Compound, System, Theory, Remark, Al 2p3/2 binding energy shift relative to the substrate peak [eV]
bare alpha-Al2O3 (0001), "surface Al atom (bonded to 3 O, and to C of the adsorbate; 0.3 Å above the adsorbate-free surface's top heavy atom) beside reacted CF2 (split into CF (on Al and O) and F (on Al)), coverage 0.73 per nm²", PBEsol ΔSCF on r2SCAN+rVV10 geometries, "its lab check passed, but had no case like this; other products may be lower", 0.29
(10-10) surface of AlN with one NH2 group bound to each outermost aluminum atom and one hydrogen atom to each outermost nitrogen atom, "Al atom (in C2H7AlN; bonded to N and C, and to 2 N of the surface) of the adsorbed product of the step N-AlEt2* + NH3 → N-AlEt(NH2)* + C2H6 (earlier: AlEt3 monomer binds at N-H and loses Et as C2H6), coverage 1.08 per nm²", PBEsol ΔSCF on r2SCAN+rVV10 geometries, "its lab check passed, but had no case like this; the product may have lower forms", -0.15